Calculated properties

| compound | symmetry | case | theory | remark | result |
|---|---|---|---|---|---|
| Si(SiH<sub>3</sub>)F⁺ formation from gas-phase Si(SiH<sub>3</sub>)F<sub>2</sub> (e⁻ + Si(SiH<sub>3</sub>)F<sub>2</sub> → Si(SiH<sub>3</sub>)F⁺ + F + 2e⁻) | - | - | ωB97M-V//ωB97X-D3(BJ) | not checked against measurements | thermodynamic threshold energy at 0 K 13.46 eV |
| orthorhombic zirconium disilicide | Cmcm | tungsten on the zirconium site (W<sub>Zr</sub>) | LAK + defect scattering theory | not checked against measurements | direction-averaged residual resistivity per atomic percent in the dilute limit 55.0 μΩ cm per at.% |
| gaseous AlH(OH2) | - | name: aquahydridoaluminium | CCSD(T)//ωB97X-D3(BJ) | not checked against measurements | anion VDE (anion is a weakly bound complex of fragments) 0.58 eV |
| amorphous In-Ga-Zn oxide (In:Ga:Zn = 3:1:2) | - | Zn atom (bonded to 4 O; 3.55 Å from the defect) at an O vacancy (charge +2; the missing O was bonded to 2 In and 1 Ga; nearest metals In at 2.3 Å, In at 2.4 Å, Ga at 2.6 Å, Zn at 3.4 Å and Ga at 3.5 Å) | r2SCAN | not checked against measurements; a learned potential made the glass; without the cell's charged background, about 0.2 eV higher per unit of positive charge; with the core hole its sign may differ | Zn 1s binding energy shift in the initial-state approximation, relative to the Zn mean in the pristine film -0.40 eV; initial-state Zn 1s core-level binding energy shift relative to the same atom in the defect-free structure -0.07 eV |
| reaction Ru(C2H5)Cp(CO)2(g) + 16/3 O3(g) → Ru(s) + 9 CO2(g) + 5 H2(g) | - | - | CCSD(T) with measured sublimation enthalpies | - | Δ<sub>r</sub>H(298 K) -42.40 eV |
| Pb adatom on a free-standing 1H-NbS<sub>2</sub> monolayer containing a single top-layer S vacancy | - | adsorption from the upper side, 47 sheet atoms per supercell | rev-vdW-DF2 | - | WF, atom side 5.74 eV |
| bare bixbyite In2O3(111) | - | C atom (in C2H5S; bonded to 2 H, C and S) of reacted EtSH (split into C2H5S (on In) and H (on O)), coverage 0.56 per nm² | r2SCAN ΔSCF on r2SCAN+rVV10 geometries | its lab check passed, but had no case like this; other products may be lower | C 1s binding energy (referenced to the vacuum level of the adsorbate-free surface, calibrated to one measured line) 290.51 eV |
| aluminum nitride | - | vacancy-assisted diffusion of substitutional zinc on aluminum sites, path: the lowest for long-range travel within one plane, charge -4 | r2SCAN | the pair may not be bound; a rival form or path lies close; not checked against measurements | pressure derivative of the migration barrier, dE_m/dP -1.8 Å3; biaxial strain sensitivity of the activation energy for migration, (001) plane, tension positive 89 meV/%; (∂E<sub>m</sub>/∂ε)_min over orientations, uniaxial stress along [100], tension positive -33 meV/%; max. dE_m/dε over orientations (uniaxial stress ∥ [100], tensile ε > 0) 130 meV/% |
| gallium arsenide | - | iodine on the arsenic site (I<sub>As</sub>), defects of charge +2 at 1 × 10²⁰ cm⁻³, no scattering by free electrons or holes | r2SCAN + T-matrix and Boltzmann transport | this method missed its lab check on dopants that give free carriers; the defect's scattering is probably a little low | phonon thermal conductivity at 200 K 31.8 W/m-K; phonon thermal conductivity at 400 K 18.5 W/m-K; phonon thermal conductivity at 600 K 13.2 W/m-K |
| Ba atom dissolved interstitially in amorphous Al<sub>2</sub>O<sub>3</sub> | - | E<sub>F</sub> halfway between the valence and conduction band edges | DD-PBE0 on r2SCAN geometries | not checked against measurements; a learned potential made the glass | most stable charge state 2 e |
| bare TiN(100) slab | - | reaction MoOCl4 → MoOCl3* + Cl* at a full inhibitor layer of butanal (bound by butanal → C4H7O* + ½ H2; 5.6 per nm²), less one molecule per cell,, surface cell area 1.78 nm², p = 10 Pa | transition-state theory on optB88-vdW//r2SCAN+rVV10 | not checked against measurements; from a constrained structure, not a true saddle; with estimated vibrations | log10 of the probability of reaction per gas-surface collision at 400 °C 0.0 |
| normal Si–Si bond in the vicinity of the Si<sub>0.5</sub>Ge<sub>0.5</sub>(001)/SiO<sub>2</sub> interface (Si<sub>0.5</sub>Ge<sub>0.5</sub> at the in-plane lattice constant of Si) | - | 1.6 Å into the Si0.5Ge0.5 from interface 1, at a site bonded to 1 Ge + 1 O + 2 Si, Fermi level at the VBM of Si0.5Ge0.5 | HSE06 | one site in one model; not checked against measurements | charge-state +1 formation energy measured from the as-built neutral site 1.39 eV; charge-state 0 formation energy measured from the as-built neutral site 0.00 eV |